β-Ga2O3 (space group C2/m) doped with 3.2×10²¹ cm⁻³ V (8.33% substitution on the Ga sublattice) (periodic array of neutral dopants, site beside 6 O, at the undoped r2SCAN lattice, no spin-orbit coupling) was studied in r2SCAN (remark: not checked against measurements), where its average energy of the next-to-lowest minority-spin V d band within the conduction band, from the valence band edge equals 6.06 eV, its lower edge of the second-lowest minority-spin V d band in the conduction band relative to the VBM equals 5.34 eV, its top of the second-lowest minority-spin V d state within the conduction band, measured from the VBM equals 7.74 eV, its filling of the second-lowest minority-spin V d level in the conduction band equals 0.0 % and its on-site V weight of the 2nd-lowest minority-spin V d state in the CB equals 60 %.